DFT-PBE run on CuNbW2S6 [C2, no. 5] finished: crystal density = 5.89 g cm⁻³, signed distance to the hull of all other phases (positive above) = 41 meV per atom, energy of cohesion = 5.36 eV atom⁻¹
DFT-PBE run on Sc4Ir5In [P4/m, no. 83] finished: crystal density = 12.37 g cm⁻³, energy of cohesion = 6.40 eV atom⁻¹, electronic DOS g(E_F) = 0.17 per eV per atom
r2SCAN+rVV10 run on Cs3Rh4P4 [P4mm, no. 99] finished: crystal density = 4.14 g cm⁻³, signed distance to the hull of all other phases (positive above) = 86 meV per atom, energy of cohesion = 4.32 eV atom⁻¹
DFT-r2SCAN run on SrHgO2 [R-3m] finished: crystal density = 6.58 g cm⁻³, signed distance to the hull of all other phases (positive above) = -161 meV per atom, energy of cohesion = 3.84 eV atom⁻¹
DFT-r2SCAN run on Bi2CuO4 [Pnnm, no. 58] finished: crystal density = 8.58 g cm⁻³, signed distance to the hull of all other phases (positive above) = 62 meV per atom, energy of cohesion = 3.93 eV atom⁻¹; vs experimental value: Bi2CuO4 (P4/ncc): density 8.56 g/cm³
DFT-r2SCAN run on Hf4ZrTe2S8 [P3m1] finished: crystal density = 5.77 g cm⁻³, energy of cohesion = 5.58 eV atom⁻¹, electronic DOS g(E_F) = 0.151 per eV per atom
DFT-r2SCAN run on Cs2AgF6 [Cmcm, no. 63] finished: crystal density = 4.70 g cm⁻³, signed distance to the hull of all other phases (positive above) = 14 meV per atom, energy of cohesion = 3.07 eV atom⁻¹
DFT-r2SCAN run on KLi4Eu2P4 [Immm, no. 71] finished: crystal density = 3.77 g cm⁻³, signed distance to the hull of all other phases (positive above) = 33 meV per atom, energy of cohesion = 3.24 eV atom⁻¹, electronic DOS g(E_F) = 0.61 per eV per atom
DFT-r2SCAN run on K3HoO3 [C2/m, no. 12] finished: crystal density = 3.69 g cm⁻³, signed distance to the hull of all other phases (positive above) = 103 meV per atom
DFT-PBE run on Ca2BiO2(AsO4) [Cmc21, no. 36] finished: crystal density = 5.00 g cm⁻³, energy of cohesion = 4.92 eV atom⁻¹
DFT-PBE run on NaVH5 [P4/nmm, no. 129] finished: crystal density = 2.55 g cm⁻³, energy of cohesion = 2.63 eV atom⁻¹, electronic DOS g(E_F) = 0.05 per eV per atom
DFT-r2SCAN run on Mn2Ni4GaSn [P4/mmm, no. 123] finished: crystal density = 8.64 g cm⁻³, signed distance to the hull of all other phases (positive above) = 15 meV per atom, energy of cohesion = 4.20 eV atom⁻¹, electronic DOS g(E_F) = 0.47 per eV per atom